DFT results

(0001) face of wurtzite-structure ZnO after hydroxylation, carrying 5.6 OH bridges per nm², surface Zn atom (bonded to 3 O, and to O of the adsorbate; 1.3 Å below the adsorbate-free surface's top heavy atom) beside intact adsorbed H2O, θ = 0.92 nm⁻² by r²SCAN ΔSCF on r²SCAN+rVV10 geometries (remark: the slab has an unscreened polarization field; a bond of the surface opens) -> final-state (screening) part of the Zn 2p3/2 shift (relative to the substrate's own line) 0.26 eV